First-principles data

Crystal  Space group  Case  Method  Remark  Result
lutetium molybdenum carbide (Lu2Mo2C3)  C2/m, #12  +1.5% biaxial strain in the (001) plane  DFT (PBEsol)  -  volume 14 Å³/atom
strontium magnesium phosphide (Sr3Mg2P4)  C2/m, #12  -1% biaxial strain in the (100) plane  PET-OMat-S (machine-learned potential)  -  volume 24 Å³/atom
Mo-Rh-Al compound MoRh3Al2  P4/mmm, #123  +1.5% uniaxial strain along [001]  r2SCAN meta-GGA  -  energy relative to the unstrained cell 2.559 meV/atom; uniaxial stress, positive in tension 3.570 GPa
PtN2 (platinum dinitride)  Pa-3, #205  +1.5% uniaxial strain along [001], other dimensions held  LAK  -  theoretical band gap 1.8 eV
YTa7O19  P-6c2  +1.5% biaxial strain in the (0001) plane  DFT (PBEsol)  -  static permittivity 45
zirconium indium nitride (Zr3InN)  Pm-3m, #221  -3% uniaxial strain along [001]  AM05  -  volume 18 Å³/atom
W-Ir-Ni compound WIrNi4  F-43m, #216  -  DFT (PBEsol)  -  density of states within about 0.2 eV of the Fermi level 1.055 states/eV per atom
GaB3N3As  P3m1  -  GFN1-xTB (tight binding)  -  bulk modulus 185 GPa
Rb2H4AsPO8  C2, #5  -  MACE-MPA-0 (machine-learned potential)  without LO-TO splitting  top optical phonon 2495 cm-1
Ag2HgSiSe3Te  Cm  +1.5% biaxial strain in the (010) plane, other dimensions held  HSE12s  -  theoretical band gap 0.8 eV
Pb3Ge2Sn  I-4m2  -  r2SCAN meta-GGA  -  density of states within about 0.2 eV of the Fermi level 0.223 states/eV per atom
Co-Ni-Pt-Cu compound Co4NiPt4Cu  Cm, #8  at 4.5 GPa  DFT (PBEsol)  -  density of states within about 0.2 eV of the Fermi level 1.005 states/eV per atom; spin polarisation near the Fermi level -57.16 %; largest spin moment on one atom 1.895 μB